At the GGA-PBEsol level, NaBeAs (P-6m2, #187) (remark: doubtful) shows an electron effective mass m* of 0.38 m₀. According to GGA-PBEsol, KBiHf2O6 (P4mm) has an electron effective mass m* of 1.45 m₀. According to HSE, In$_4$BAs$_2$PSb$_2$ (Cm, #8) has an electron effective mass m* of 0.04 m₀. At the mBJ level, ZnSiN$_2$ (R-3m, #166) shows an electron effective mass m* of 0.46 m₀. According to HSE, SnSi$_5$ (Imm2, #44) (remark: doubtful) has an electron effective mass m* of 0.25 m₀. At the GGA-PBEsol level, Cs2TaOBr3Cl2 (Fmm2) (remark: doubtful) shows an electron effective mass m* of 1.39 m₀. According to r2SCAN+D4, ZnAsSe$_2$S (P-1, #2) (remark: doubtful) has an electron effective mass m* of 0.20 m₀. According to DFT-LDA, BaSrBiF (P4/nmm) has an electron effective mass m* of 0.58 m₀. At the WC level, CsNaMg2As2 (P4mm) shows an electron effective mass m* of 0.13 m₀. According to r²SCAN, ordered Al$_{0.5}$In$_{0.5}$NbO$_4$ (Cm, #8) (remark: doubtful) has an electron effective mass m* of 2.07 m₀. According to HSE, In4AlAs4Sb (R3m) has an electron effective mass m* of 0.03 m₀. At the r2SCAN-L level, ordered In$_{0.2}$Ga$_{0.6}$Al$_{0.2}$P (Cm, #8) (remark: doubtful) shows an electron effective mass m* of 0.40 m₀. At the r2SCAN+rVV10 level, CsK3Pb4O6 (R3) shows an electron effective mass m* of 0.52 m₀. At the SG4 level, YSO (Cmce, #64) (remark: doubtful) shows an electron effective mass m* of 0.51 m₀. According to HSEsol, Ba2PbSiSe6 (C2) has an electron effective mass m* of 0.27 m₀. According to optB88-vdW, RbClF$_6$ (R-3m, #166) (remark: doubtful) has an electron effective mass m* of 2.68 m₀.